Relaxed structures from a DFT study of these cases, among others:
- the reaction O(surface) + 2 HBr(g) → 2 Br(surface) + H2O(g) on initially bare bixbyite Y2O3(111), after replacing 0.5 O per nm² by 2 Br each
- the reaction O(surface) + Br2(g) → 2 Br(surface) + 1/2 O2(g) on initially bare bixbyite Y2O3(111), after replacing 0.5 O per nm² by 2 Br each
- the reaction O(surface) + 2 HBr(g) → 2 Br(surface) + H2O(g) on initially bare bixbyite Y2O3(111), after replacing 1.5 O per nm² by 2 Br each
- the reaction O(surface) + Br2(g) → 2 Br(surface) + 1/2 O2(g) on initially bare bixbyite Y2O3(111), after replacing 1.5 O per nm² by 2 Br each
- the removal of one surface atom as YBr3(g) on initially bare bixbyite Y2O3(111), after replacing 1.5 O per nm² by 2 Br each
- the reaction O(surface) + 2 HBr(g) → 2 Br(surface) + H2O(g) on initially bare bixbyite Y2O3(111), after replacing 3.1 O per nm² by 2 Br each
- the reaction O(surface) + Br2(g) → 2 Br(surface) + 1/2 O2(g) on initially bare bixbyite Y2O3(111), after replacing 3.1 O per nm² by 2 Br each
- the removal of one surface atom as YBr3(g) on initially bare bixbyite Y2O3(111), after replacing 3.1 O per nm² by 2 Br each

They can include metastable forms and reference structures, such as a clean host or a free molecule. Learned potentials proposed many of the starting structures, and made any amorphous part.

The surface at one coverage (Br2O71Y48), relaxed in r2SCAN+rVV10 with the first 40 atoms held:
121
Lattice="14.9658 0 0 -7.4829 12.9608 0 0 0 28" pbc="T T F"
O -0.028 6.558 2
O -1.793 9.699 2
O 1.81 9.658 2.001
O 3.585 6.307 2.317
O -3.818 6.697 2.315
O 0.222 12.912 2.317
O 9.199 3.11 2.449
O 10.955 0.029 2.457
O 5.573 3.434 2.451
O 2.027 3.454 2.459
O 7.665 6.412 2.45
O 9.457 9.473 2.458
Y -0.003 8.639 2.75
Y 7.278 2.026 2.811
Y 9.565 5.29 2.811
Y 5.596 5.64 2.811
Y -1.866 5.791 2.893
Y 3.394 8.45 2.894
Y -1.538 11.675 2.894
Y 11.103 2.109 3.04
Y 3.754 2.286 3.041
Y 1.62 5.534 3.039
Y 7.582 8.562 3.041
Y -3.504 8.785 3.039
Y 1.873 11.597 3.039
Y 0.318 2.337 3.259
Y -5.621 11.512 3.259
Y 5.294 12.068 3.259
O 1.976 0.774 3.368
O 13.301 1.325 3.368
O 7.161 10.857 3.368
O 5.379 0.816 3.641
O 11.563 4.25 3.64
O 5.496 7.889 3.642
O -0.355 4.382 3.806
O 3.86 10.463 3.805
O -3.515 11.071 3.805
O -1.696 7.598 4.076
O 1.743 7.694 4.076
O -0.058 10.624 4.076
O 7.555 2.274 4.969
O 5.673 5.275 4.972
O 9.203 5.384 4.964
O 10.994 1.895 5.207
O 3.624 2.484 5.212
O 7.813 8.587 5.216
O 2.014 5.122 5.348
O 0.291 2.101 5.442
O -4.053 8.664 5.354
O -5.805 11.667 5.438
O 2.028 12.12 5.367
O 5.521 12.15 5.451
Y 2.132 0.878 5.816
Y 5.594 1.349 5.794
Y 13.119 1.417 5.805
Y 11.012 4.182 5.824
Y 5.852 7.461 5.811
Y 7.2 10.671 5.887
Y 0 4.323 6.01
Y 7.479 4.316 6
Y -3.752 10.788 6.026
Y 3.733 10.795 6.025
Y 9.108 1.173 6.212
Y 3.948 4.481 6.221
Y 1.829 7.224 6.196
Y 9.388 7.279 6.187
Y -2.139 7.756 6.216
Y 0.269 10.911 6.219
O -0.274 6.508 6.562
O 1.959 9.441 6.603
O -1.737 9.976 6.649
O 4.053 0.006 6.659
O -2.012 3.5 6.669
O 5.474 9.479 6.716
O 7.142 0.061 6.817
O 11.321 6.167 6.833
O 3.97 6.744 6.82
O 5.753 3.237 7.044
O 9.275 3.358 7.039
O 7.392 6.334 7.031
O 13.175 0.933 7.94
O 1.685 0.97 7.982
O 7.648 10.975 8.061
O 0.346 4.242 8.217
O 3.6 11.127 8.236
O 9.518 7.816 8.304
O -4.065 10.64 8.26
O 9.462 0.746 8.375
O 3.38 4.383 8.385
O -1.906 7.84 8.514
O 1.668 7.304 8.656
O 0.278 10.71 8.708
Y -0.321 6.306 8.752
Y 2.161 9.522 8.786
Y -1.954 10.045 8.884
Y -3.872 12.886 8.878
Y 7.404 0.057 8.988
Y -1.67 3.143 8.974
Y 3.846 6.527 8.992
Y 5.607 9.983 9.015
Y 11.512 0.186 9.143
Y 1.838 2.838 9.13
Y 11.218 6.46 9.09
Y 14.825 0.05 9.162
Y 9.36 3.022 9.207
Y 5.406 3.351 9.208
Y 7.669 6.562 9.198
Y 9.083 9.711 9.229
O 9.396 5.215 9.549
O -1.975 12.163 9.523
O 7.297 2.224 9.561
O -2.045 5.206 9.552
O 5.75 5.512 9.572
O 4.001 8.607 9.579
O 3.813 1.95 9.671
O 11.359 2.329 9.703
O 7.235 8.63 9.703
O -0.024 2.075 9.976
O 5.641 11.953 10.008
Br -3.727 8.681 11.097
Br -5.644 12.01 11.065

The surface at one coverage (Br6O69Y48), relaxed in r2SCAN+rVV10 with the first 40 atoms held:
123
Lattice="14.9658 0 0 -7.4829 12.9608 0 0 0 28" pbc="T T F"
O -0.028 6.558 2
O -1.793 9.699 2
O 1.81 9.658 2.001
O 3.585 6.307 2.317
O -3.818 6.697 2.315
O 0.222 12.912 2.317
O 9.199 3.11 2.449
O 10.955 0.029 2.457
O 5.573 3.434 2.451
O 2.027 3.454 2.459
O 7.665 6.412 2.45
O 9.457 9.473 2.458
Y -0.003 8.639 2.75
Y 7.278 2.026 2.811
Y 9.565 5.29 2.811
Y 5.596 5.64 2.811
Y -1.866 5.791 2.893
Y 3.394 8.45 2.894
Y -1.538 11.675 2.894
Y 11.103 2.109 3.04
Y 3.754 2.286 3.041
Y 1.62 5.534 3.039
Y 7.582 8.562 3.041
Y -3.504 8.785 3.039
Y 1.873 11.597 3.039
Y 0.318 2.337 3.259
Y -5.621 11.512 3.259
Y 5.294 12.068 3.259
O 1.976 0.774 3.368
O 13.301 1.325 3.368
O 7.161 10.857 3.368
O 5.379 0.816 3.641
O 11.563 4.25 3.64
O 5.496 7.889 3.642
O -0.355 4.382 3.806
O 3.86 10.463 3.805
O -3.515 11.071 3.805
O -1.696 7.598 4.076
O 1.743 7.694 4.076
O -0.058 10.624 4.076
O 7.543 2.283 4.951
O 5.685 5.282 4.951
O 9.211 5.391 4.951
O 11.008 1.89 5.206
O 3.612 2.478 5.206
O 7.819 8.589 5.206
O 1.998 5.125 5.354
O -4.047 8.663 5.354
O 2.04 12.129 5.354
O 0.265 2.077 5.454
O -5.82 11.688 5.454
O 5.545 12.152 5.454
Y 2.129 0.909 5.836
Y 5.605 1.337 5.807
Y 13.108 1.39 5.836
Y 10.999 4.186 5.806
Y 5.835 7.433 5.807
Y 7.202 10.658 5.836
Y 0.014 4.322 6.025
Y 7.48 4.319 5.971
Y -3.75 10.783 6.025
Y 3.727 10.812 6.025
Y 9.085 1.175 6.17
Y 3.955 4.5 6.17
Y 1.836 7.271 6.231
Y 9.399 7.281 6.17
Y -2.108 7.73 6.231
Y 0.262 10.916 6.231
O -0.262 6.459 6.622
O 2.014 9.505 6.622
O -1.762 9.953 6.622
O 4.021 0.028 6.679
O 12.924 3.468 6.679
O 5.494 9.459 6.679
O 7.152 0.064 6.825
O 11.328 6.162 6.825
O 3.959 6.73 6.826
O 5.772 3.244 7.006
O 9.264 3.377 7.006
O 7.403 6.335 7.006
O 13.214 0.876 8.082
O 1.631 1.073 8.082
O 7.594 11.007 8.082
O 9.495 0.784 8.28
O 0.286 4.1 8.255
O 3.411 4.341 8.28
O 9.534 7.831 8.28
O -4.079 10.658 8.255
O 3.783 11.159 8.255
O 1.639 7.437 8.546
O -1.865 7.818 8.546
O 0.217 10.662 8.546
Y -1.8 3.207 8.9
Y -0.245 6.275 8.857
Y 2.165 9.612 8.857
Y 5.6 9.799 8.9
Y -1.93 10.031 8.857
Y -3.81 12.911 8.9
Y 7.48 12.959 9.001
Y -3.744 6.491 9.08
Y 3.727 6.474 9.08
Y 0.007 12.953 9.08
Y 11.31 0.209 9.243
Y 2.005 3.057 9.243
Y 9.317 3.057 9.171
Y 5.468 3.359 9.171
Y 7.654 6.541 9.171
Y 9.124 9.691 9.243
O 7.313 2.208 9.518
O -2.078 5.202 9.514
O 9.391 5.23 9.518
O 5.735 5.518 9.518
O 4.011 8.561 9.514
O -1.943 12.154 9.514
O 3.872 1.98 9.653
O 11.309 2.364 9.654
O 7.258 8.612 9.654
Br -0.136 2.123 11.022
Br 5.706 11.782 11.022
Br -5.58 12.012 11.021
Br 1.851 5.357 11.093
Br -3.773 8.674 11.094
Br 1.911 11.887 11.094

The surface at one coverage (Br12O66Y48), relaxed in r2SCAN+rVV10 with the first 40 atoms held:
126
Lattice="14.9658 0 0 -7.4829 12.9608 0 0 0 28" pbc="T T F"
O -0.028 6.558 2
O -1.793 9.699 2
O 1.81 9.658 2.001
O 3.585 6.307 2.317
O -3.818 6.697 2.315
O 0.222 12.912 2.317
O 9.199 3.11 2.449
O 10.955 0.029 2.457
O 5.573 3.434 2.451
O 2.027 3.454 2.459
O 7.665 6.412 2.45
O 9.457 9.473 2.458
Y -0.003 8.639 2.75
Y 7.278 2.026 2.811
Y 9.565 5.29 2.811
Y 5.596 5.64 2.811
Y -1.866 5.791 2.893
Y 3.394 8.45 2.894
Y -1.538 11.675 2.894
Y 11.103 2.109 3.04
Y 3.754 2.286 3.041
Y 1.62 5.534 3.039
Y 7.582 8.562 3.041
Y -3.504 8.785 3.039
Y 1.873 11.597 3.039
Y 0.318 2.337 3.259
Y -5.621 11.512 3.259
Y 5.294 12.068 3.259
O 1.976 0.774 3.368
O 13.301 1.325 3.368
O 7.161 10.857 3.368
O 5.379 0.816 3.641
O 11.563 4.25 3.64
O 5.496 7.889 3.642
O -0.355 4.382 3.806
O 3.86 10.463 3.805
O -3.515 11.071 3.805
O -1.696 7.598 4.076
O 1.743 7.694 4.076
O -0.058 10.624 4.076
O 7.55 2.306 4.988
O 5.678 5.32 4.98
O 9.203 5.423 4.982
O 11.034 1.883 5.188
O 3.565 2.468 5.194
O 7.801 8.607 5.201
O 2.073 12.128 5.331
O 1.979 5.144 5.357
O -4.062 8.645 5.358
O 5.546 12.146 5.449
O 0.276 2.097 5.482
O -5.814 11.646 5.465
Y 2.149 0.899 5.813
Y 13.11 1.394 5.812
Y 11.018 4.202 5.802
Y 5.808 7.439 5.806
Y 7.202 10.66 5.846
Y 5.614 1.305 5.899
Y -0.006 4.383 6.021
Y -3.695 10.76 6.005
Y 3.701 10.814 6.007
Y 9.094 1.195 6.132
Y 7.465 4.315 6.218
Y 3.943 4.48 6.167
Y 1.844 7.293 6.197
Y 9.351 7.295 6.156
Y -2.112 7.696 6.203
Y 0.262 10.895 6.198
O -0.232 6.538 6.619
O -3.491 12.886 6.582
O 7.242 0 6.701
O -2.01 3.486 6.695
O 1.994 9.521 6.674
O 5.468 9.486 6.709
O -1.738 9.855 6.658
O 5.638 3.259 6.863
O 11.284 6.18 6.892
O 3.954 6.696 6.875
O 9.401 3.346 6.958
O 7.369 6.485 7.055
O 13.173 0.847 8.017
O 1.897 1.096 8.114
O 7.608 10.91 8.138
O 0.227 4.325 8.279
O -3.889 10.724 8.344
O 3.74 11.221 8.25
O 9.32 0.925 8.353
O 3.533 4.25 8.4
O 9.415 7.865 8.357
O 5.576 1.105 8.545
O 1.698 7.429 8.472
O -1.914 7.699 8.506
O 0.131 10.798 8.493
O 7.382 4.213 8.577
Y 3.762 0.001 8.823
Y -1.677 3.025 8.894
Y -0.13 6.444 8.948
Y 5.466 9.998 8.852
Y 0.049 0.152 9.044
Y 2.07 9.646 8.958
Y -1.8 9.806 8.964
Y -0.041 12.945 8.993
Y 5.514 3.224 9.054
Y 9.353 3.197 9.148
Y 3.56 6.52 9.07
Y -3.807 6.67 9.081
Y 11.221 0.285 9.234
Y 7.808 6.249 9.177
Y 9.278 9.847 9.207
Y 1.739 3.142 9.318
O 4.002 8.603 9.425
O 11.346 2.419 9.568
O 9.645 5.301 9.646
O -0.045 2.071 9.908
Br -2.021 5.184 10.781
Br 7.22 8.645 10.798
Br 5.568 5.555 10.912
Br 0.062 8.64 10.942
Br -1.948 11.866 10.926
Br 1.983 11.848 11.026
Br -5.637 12.038 10.999
Br 5.675 12.022 10.989
Br 3.688 2.078 11.062
Br 7.543 2.122 11.077
Br 1.744 5.401 11.093
Br -3.819 8.694 11.095

The surface at one coverage (Br18O63Y48), relaxed in r2SCAN+rVV10 with the first 40 atoms held:
129
Lattice="14.9658 0 0 -7.4829 12.9608 0 0 0 28" pbc="T T F"
O -0.028 6.558 2
O -1.793 9.699 2
O 1.81 9.658 2.001
O 3.585 6.307 2.317
O -3.818 6.697 2.315
O 0.222 12.912 2.317
O 9.199 3.11 2.449
O 10.955 0.029 2.457
O 5.573 3.434 2.451
O 2.027 3.454 2.459
O 7.665 6.412 2.45
O 9.457 9.473 2.458
Y -0.003 8.639 2.75
Y 7.278 2.026 2.811
Y 9.565 5.29 2.811
Y 5.596 5.64 2.811
Y -1.866 5.791 2.893
Y 3.394 8.45 2.894
Y -1.538 11.675 2.894
Y 11.103 2.109 3.04
Y 3.754 2.286 3.041
Y 1.62 5.534 3.039
Y 7.582 8.562 3.041
Y -3.504 8.785 3.039
Y 1.873 11.597 3.039
Y 0.318 2.337 3.259
Y -5.621 11.512 3.259
Y 5.294 12.068 3.259
O 1.976 0.774 3.368
O 13.301 1.325 3.368
O 7.161 10.857 3.368
O 5.379 0.816 3.641
O 11.563 4.25 3.64
O 5.496 7.889 3.642
O -0.355 4.382 3.806
O 3.86 10.463 3.805
O -3.515 11.071 3.805
O -1.696 7.598 4.076
O 1.743 7.694 4.076
O -0.058 10.624 4.076
O 7.505 2.255 4.976
O 5.654 5.287 4.971
O 9.236 5.389 4.966
O 11.038 1.883 5.194
O 3.577 2.447 5.195
O 7.815 8.604 5.186
O 1.992 5.12 5.33
O 2.054 12.121 5.337
O -4.045 8.712 5.358
O -5.803 11.646 5.439
O 0.313 2.098 5.457
O 5.54 12.163 5.477
Y 2.126 0.868 5.667
Y 7.209 10.625 5.847
Y 5.603 1.311 5.925
Y 13.092 1.399 5.852
Y 11.019 4.206 5.905
Y 5.82 7.428 5.9
Y 0.036 4.366 6.007
Y -3.712 10.772 6.018
Y 3.707 10.805 6.002
Y 9.099 1.195 6.111
Y 7.474 4.312 6.137
Y 3.949 4.475 6.13
Y 9.378 7.286 6.116
Y 1.863 7.306 6.19
Y -2.087 7.716 6.182
Y 0.248 10.911 6.187
O -1.907 3.529 6.585
O 5.405 9.517 6.568
O 7.244 0.018 6.746
O 11.319 6.286 6.731
O -0.172 6.52 6.683
O 1.949 9.543 6.683
O -1.751 9.882 6.684
O -3.591 12.949 6.7
O 3.876 6.634 6.763
O 5.644 3.264 6.913
O 9.283 3.275 6.881
O 7.488 6.396 6.885
O 12.63 1.193 8.047
O 7.661 10.334 8.046
Br 1.127 0.867 8.431
O 9.409 0.966 8.396
O 0.183 4.245 8.429
O 9.43 7.658 8.408
O -3.874 10.715 8.401
O 3.788 10.995 8.351
O 3.54 4.291 8.467
O 11.208 4.265 8.529
O 1.853 7.482 8.515
O -1.917 7.634 8.489
O 5.682 7.564 8.541
O 0.107 10.807 8.504
O 5.58 1.092 8.589
O 7.473 4.304 8.605
Y 13.049 3.214 8.791
Y 5.686 9.698 8.776
Y -3.638 12.883 8.918
Y 7.477 0.002 9.014
Y 11.239 6.428 8.997
Y -0.055 6.508 8.961
Y 3.803 6.547 9.007
Y -1.837 9.748 8.978
Y 1.943 9.708 8.968
Y 5.617 3.23 9.091
Y 9.357 3.229 9.063
Y 7.501 6.471 9.067
Y 11.23 0.053 9.194
Y 9.323 9.669 9.232
Y 1.86 3.491 9.529
Br -1.819 5.353 10.892
Br 0.021 8.657 10.932
Br 3.818 8.741 10.901
Br -1.879 11.841 10.946
Br 7.515 2.104 11.037
Br 5.547 5.387 11.031
Br 9.393 5.43 11.021
Br -3.66 8.593 11.035
Br 1.876 11.849 11.042
Br 3.688 2.007 11.058
Br 11.348 2.17 11.054
Br 7.443 8.69 11.068
Br 5.644 11.796 11.078
Br 1.878 5.621 11.184
Br -5.317 11.727 11.398
Br -0.036 2.515 11.614
Y 0.082 0.007 12.531
Br 7.401 12.725 15.076

The surface at one coverage (Br24O60Y48), relaxed in r2SCAN+rVV10 with the first 40 atoms held:
132
Lattice="14.9658 0 0 -7.4829 12.9608 0 0 0 28" pbc="T T F"
O -0.028 6.558 2
O -1.793 9.699 2
O 1.81 9.658 2.001
O 3.585 6.307 2.317
O -3.818 6.697 2.315
O 0.222 12.912 2.317
O 9.199 3.11 2.449
O 10.955 0.029 2.457
O 5.573 3.434 2.451
O 2.027 3.454 2.459
O 7.665 6.412 2.45
O 9.457 9.473 2.458
Y -0.003 8.639 2.75
Y 7.278 2.026 2.811
Y 9.565 5.29 2.811
Y 5.596 5.64 2.811
Y -1.866 5.791 2.893
Y 3.394 8.45 2.894
Y -1.538 11.675 2.894
Y 11.103 2.109 3.04
Y 3.754 2.286 3.041
Y 1.62 5.534 3.039
Y 7.582 8.562 3.041
Y -3.504 8.785 3.039
Y 1.873 11.597 3.039
Y 0.318 2.337 3.259
Y -5.621 11.512 3.259
Y 5.294 12.068 3.259
O 1.976 0.774 3.368
O 13.301 1.325 3.368
O 7.161 10.857 3.368
O 5.379 0.816 3.641
O 11.563 4.25 3.64
O 5.496 7.889 3.642
O -0.355 4.382 3.806
O 3.86 10.463 3.805
O -3.515 11.071 3.805
O -1.696 7.598 4.076
O 1.743 7.694 4.076
O -0.058 10.624 4.076
O 7.518 2.251 5.014
O 5.727 5.325 4.972
O 9.235 5.394 5.004
O 11.014 1.871 5.179
O 3.624 2.441 5.182
O 7.798 8.601 5.201
O 2.004 5.129 5.305
O 0.323 2.092 5.398
O -4.056 8.678 5.359
O -5.838 11.62 5.414
O 2.056 12.12 5.362
O 5.503 12.182 5.408
Y 13.138 1.455 5.632
Y 7.136 10.642 5.646
Y 2.168 0.854 5.687
Y 11.025 4.186 5.931
Y 5.593 1.315 5.966
Y 3.987 4.492 5.995
Y 5.826 7.455 5.96
Y 0.053 4.361 6.088
Y -3.73 10.735 6.06
Y 3.687 10.832 6.056
Y 9.103 1.178 6.18
Y 7.489 4.315 6.203
Y 1.882 7.294 6.197
Y 9.394 7.289 6.185
Y -2.067 7.692 6.196
Y 0.236 10.907 6.196
O -1.938 3.4 6.604
O -0.14 6.583 6.632
O 1.954 9.545 6.699
O 5.449 9.604 6.704
O -1.74 9.859 6.683
O -3.549 12.877 6.689
O 7.255 0.027 6.798
O 11.32 6.253 6.771
O 3.918 6.606 6.821
O 9.303 3.245 6.943
O 5.627 3.302 6.978
O 7.478 6.425 6.958
Br 13.092 0.594 8.282
Br 1.417 1.237 8.283
O -0.112 4.444 8.323
Br 7.834 11.052 8.29
O 1.871 7.482 8.544
O -1.912 7.604 8.516
O 9.466 7.663 8.53
O -3.824 10.607 8.47
O 0.096 10.807 8.517
O 3.642 10.957 8.545
O 9.428 0.906 8.567
O 5.533 1.076 8.649
Br 2.968 4.024 8.568
O 11.233 4.224 8.611
O 5.654 7.636 8.632
O 7.503 4.298 8.661
Y -1.776 3.354 8.921
Y -0.027 6.444 9.012
Y 11.275 6.378 9.041
Y 1.851 9.644 9.014
Y -1.802 9.72 8.991
Y 5.502 9.721 8.992
Y -3.746 12.856 9.005
Y 9.376 3.218 9.128
Y 7.501 6.492 9.14
Y 3.784 6.622 9.113
Y -0.092 12.947 9.062
Y 5.671 3.164 9.194
Y -5.301 9.544 9.726
Y 3.428 12.777 9.764
Br -0.034 2.155 10.992
Br -1.827 5.35 10.983
Br 5.524 5.384 11.038
Br 0.011 8.618 10.976
Br 3.727 8.736 11.025
Br -1.917 11.799 10.97
Br 7.546 2.079 11.096
Br 9.387 5.426 11.077
Br 7.381 8.692 11.124
Br -5.446 11.874 11.181
Br 3.781 2.032 11.305
Br 11.325 2.199 11.276
Br -3.442 8.444 11.291
Br 1.572 11.696 11.333
Br 1.806 5.585 11.383
Br 5.578 11.84 11.428
Y 1.789 3.25 13.001
Y 13.505 1.218 13.255
Br -0.8 3.784 14.127
Br 1.086 0.697 14.161
Br 11.605 0.436 14.824
Br 3.44 4.146 14.768
